Within revPBE0, Sc substituting for Mo in scheelite-type SrMoO4 in I41/a (1 in 4) is found to have a theoretical widest gap near the Fermi level of 2.363 eV, a theoretical gap between filled and empty levels of 1.686 eV, a net spin moment of the cell of 3 μB and a largest spin moment on one atom of 0.605 μB.

Within HSE, the (010) surface of Zr5NbC6 in C2/m (14.7 Å film) is found to have a theoretical band gap of 0.00 eV.

The (110) surface of MgTiIrGa in F-43m (6.6 Å film) was studied in GAM (remark: doubtful: it includes the strain energy of another functional's geometry), where its surface energy equals 2.07 J/m2.

Within GGA-PBEsol, calcium molybdenum oxide in No. 125 is found to have a bulk modulus of 83 GPa. When CaMoO4 (I41/a) is measured, the bulk modulus is 83 GPa.

the Au-Cu compound Au3Cu in No. 59 was studied in GGA-PBEsol, where its energy of formation equals -0.01 eV/atom. Experimentally, Au3Cu (phase not stated) has a formation enthalpy of -16.1 kJ/mol, or -0.0417 eV/atom (298 K).

A neutral Sn monovacancy (V_Sn) in Ni-Al-Sn compound NiAlSn in No. 216 (24-atom cell, chemical potentials of the pure elements) was studied in LAK (remark: doubtful: it includes the strain energy of another functional's geometry), where its defect formation energy equals 2.47 eV.

Within HISS, a (100)-cut slab of cesium cadmium arsenide CsCdAs (~9 Å thick, indexed on the ordered crystal's axes, outermost As replaced by P) is found to have an ionization energy of 3.16 eV.

A neutral Br monovacancy (V_Br) in rubidium manganese bromide Rb4MnBr6 in No. 167 (simulation box of 44 atoms) was studied in r2SCAN0, where its theoretical widest gap near the Fermi level equals 3.690 eV, its theoretical gap between filled and empty levels equals 1.517 eV, its net spin moment of the cell equals 19 μB and its largest spin moment on one atom equals 4.719 μB.